First-principles data

## Rb2MoI6O18 in R-3
r2SCAN + spin-orbit coupling results
magnetocrystalline anisotropy energy per unit volume: -0.62 MJ/m³
MAE: -1.7 meV per magnetic atom

## Fe in Cmcm
r2SCAN + spin-orbit coupling results
magnetocrystalline anisotropy energy per unit volume: 0.43 MJ/m³
MAE: 0.032 meV per magnetic atom
anisotropy field: 0.40 T
magnetic hardness parameter: 0.27
theoretical maximum energy product: 727 kJ/m³
experimental value: Fe (α, Im-3m): magnetic anisotropy constant 0.047 MJ/m³ (298 K)

## MnNa2F4 in Pbam
r2SCAN + spin-orbit coupling results
magnetocrystalline anisotropy energy per unit volume: 0.18 MJ/m³
MAE: 0.099 meV per magnetic atom

## V2CrCsO7 in P2/c
r2SCAN + spin-orbit coupling results
magnetocrystalline anisotropy energy per unit volume: 0.029 MJ/m³
MAE: 0.026 meV per magnetic atom

## CrPd6Cu in P4/mmm
r2SCAN + spin-orbit coupling results
magnetocrystalline anisotropy energy per unit volume: -0.73 MJ/m³
MAE: -0.52 meV per magnetic atom

## KLiFe2P2 in P4mm
r2SCAN + spin-orbit coupling results
magnetocrystalline anisotropy energy per unit volume: 0.091 MJ/m³
MAE: 0.032 meV per magnetic atom

## Co4Fe in I4/mmm
r2SCAN + spin-orbit coupling results
magnetocrystalline anisotropy energy per unit volume: -0.17 MJ/m³
MAE: -0.012 meV per magnetic atom

## Co2Mn in C2/m
r2SCAN + spin-orbit coupling results
magnetocrystalline anisotropy energy per unit volume: 0.17 MJ/m³
MAE: 0.012 meV per magnetic atom
anisotropy field: 0.18 T
magnetic hardness parameter: 0.20
theoretical maximum energy product: 310 kJ/m³

## Co3Mn2Ta in Cmmm
r2SCAN + spin-orbit coupling results
magnetocrystalline anisotropy energy per unit volume: 1.23 MJ/m³
MAE: 0.12 meV per magnetic atom
anisotropy field: 2.0 T
magnetic hardness parameter: 0.81
theoretical maximum energy product: 466 kJ/m³

## FeZrSi in Pnma
r2SCAN + spin-orbit coupling results
magnetocrystalline anisotropy energy per unit volume: 0.44 MJ/m³
MAE: 0.13 meV per magnetic atom
anisotropy field: 2.2 T
magnetic hardness parameter: 1.46
theoretical maximum energy product: 52 kJ/m³

## Ga2Rh3Cr in P-3m1
r2SCAN + spin-orbit coupling results
magnetocrystalline anisotropy energy per unit volume: 0.75 MJ/m³
MAE: 0.38 meV per magnetic atom

## Rh2NiSb in Pmmn
r2SCAN + spin-orbit coupling results
magnetocrystalline anisotropy energy per unit volume: 0.099 MJ/m³
MAE: 0.036 meV per magnetic atom